{"formula": "SiGa", "sg": "I-4m2", "xc": "DFT-PBEsol", "c [Å]": 2.692, "mass per unit volume [g cm⁻³]": 4.909}
{"formula": "HfZr2TiO8", "sg": "P-4m2", "case": "at 8 GPa", "xc": "DFT-PBE", "relative change in volume ΔV/V0 [%]": -4.432}
{"formula": "Al2GaInAsP2Sb", "sg": "Pm", "case": "shear strain of +2.25% between the [001] and [010] directions", "xc": "DFT-PBE", "theoretical band gap Eg [eV]": 0.28}
{"formula": "AlGaAs2", "sg": "P3m1", "case": "+2% biaxial (0001) strain at constant perpendicular cell length", "xc": "HSE06@PBE", "theoretical smallest direct gap [eV]": 1.121}
{"formula": "AlGa2In2As5", "sg": "R3m", "xc": "DFT-PBEsol", "cell volume per atom [Å³ per atom]": 24.9}
{"formula": "Li2NbAsO6", "sg": "R3", "xc": "DFT-PBEsol", "remark": "without LO-TO splitting", "highest-frequency Γ mode without LO–TO splitting [cm⁻¹]": 740}
{"formula": "BiAuS2", "sg": "P3m1", "xc": "DFT-PBEsol", "remark": "doubtful", "a [Å]": 4.168, "c [Å]": 6.923}
{"formula": "TaHfZr2Ge4", "sg": "Pmmm", "case": "(010)-plane biaxial strain: +1%", "xc": "optB88-vdW", "theoretical band gap Eg [eV]": 0.00}